First-principles data

- Fe_2 cluster on α-cristobalite SiO₂(101) (2.4 OSiMe3/nm², 2.4 OH/nm²), lowest-lying isomer found, unreacted with the support: rev-vdW-DF2 (remark: the same calculation in r2SCAN+rVV10 missed its lab check; may include a change of the surface itself; an atom lies within the surface; rests on an intact structure that is metastable against reacting with the surface; the flat form isn't level) cluster binding energy per atom vs. separated adatoms on the surface (positive = bound) 1.14 eV, E_detach (one atom to an isolated adatom) 2.28 eV, energy per atom relative to the bulk metal 3.33 eV, Eb = (E_slab + n E_atom − E_cluster/slab)/n 1.71 eV
- a 2-atom Mg cluster on hydroxylated α-Al2O3(0001), with 15.3 bridging OH per nm², lowest form found, unreacted with the surface: r²SCAN+rVV10 (remark: this method missed its lab check) cluster binding energy per atom vs. separated adatoms on the surface (positive = bound) -0.03 eV, E_detach (one atom to an isolated adatom) -0.06 eV, energy per atom relative to the bulk metal 1.32 eV, Eb = (E_slab + n E_atom − E_cluster/slab)/n 0.50 eV
- a 3-atom Ti cluster on bare monoclinic HfO2(-111), lowest form found, unreacted with the surface: r²SCAN+rVV10 (remark: this method missed its lab check; rests on an intact structure that is metastable against reacting with the surface) cluster binding energy per atom vs. separated adatoms on the surface (positive = bound) 0.74 eV, E_detach (one atom to an isolated adatom) 1.38 eV
- supported Zn_3 cluster on bare β-phase Si₃N₄(0001), lowest-lying isomer found, unreacted with the support: rev-vdW-DF2 (remark: the same calculation in r2SCAN+rVV10 missed its lab check; the intact adatom is only metastable; the surface is metastable, as it has a lower form) cluster binding energy per atom vs. separated adatoms on the surface (positive = bound) 0.38 eV, E_detach (one atom to an isolated adatom) 1.53 eV
- supported Nb_4 cluster on θ-TaN(0001) terminated by a complete NH layer at the next N positions, lowest-lying isomer found, unreacted with the support: RPBE (remark: the same calculation in r2SCAN+rVV10 missed its lab check; a larger cell may hold a lower, longer shape; rests on an intact structure that is metastable against reacting with the surface; an idealized termination) cluster binding energy per atom vs. separated adatoms on the surface (positive = bound) 0.03 eV, E_detach (one atom to an isolated adatom) 1.09 eV, energy per atom relative to the bulk metal 1.95 eV, Eb = (E_slab + n E_atom − E_cluster/slab)/n 4.44 eV, energy to split into supported clusters of 2 and 2 atoms 1.09 eV